Computed values

Crystal	Case	Method	Remark	Result
substitutional O on the Rh site 0.8 Å below the Si-terminated (011) surface of MnP-type RhSi	axes b < a < c, O relaxes off the site	rev-vdW-DF2	-	height of O above the clean surface's top atoms 0.97 Å; displacement of O from the lattice site 1.86 Å; distance from O to the nearest Si 1.72 Å; Bader charge of O -1.54 e; largest displacement of a host atom 1.02 Å
transition state for O diffusion into Rh(100)	the most weakly bound atom of an adsorbed layer of 10.4 O atoms/nm² (6 per cell), with the others left on the surface, between its most stable site up to 2.15 Å deep and that 2.15 to 4.3 Å deep	rev-vdW-DF2	the layer reconstructs the surface, and other reconstructions may be lower	height of O above the clean surface's top atoms -2.10 Å; distance from O to the nearest Rh 1.92 Å; distance from O to the nearest other O of the layer 3.71 Å; Bader charge of O -0.81 e
interstitial O atom beneath the Ru(0001) surface	the most weakly bound atom of an adsorbed layer of 5.2 O atoms/nm² (3 per cell), with the others left on the surface, most stable site up to 2.15 Å deep	rev-vdW-DF2	-	height of O above the clean surface's top atoms -1.11 Å; distance from O to the nearest Ru 1.89 Å; distance from O to the nearest other O of the layer 3.29 Å; Bader charge of O -0.88 e
transition-state structure for O diffusing into NiSi(111) (Ni/Si termination)	axes b < a < c, the most weakly bound atom of an adsorbed layer of 10.4 O atoms/nm² (8 per cell), with the others left on the surface, between its most stable site on the surface and that up to 2.15 Å deep	rev-vdW-DF2	the layer reconstructs the surface, and other reconstructions may be lower; the saddle leads to a state with another adatom moved	height of O above the clean surface's top atoms 0.28 Å; distance from O to the nearest Si 1.69 Å; distance from O to the nearest other O of the layer 2.53 Å; Bader charge of O -1.59 e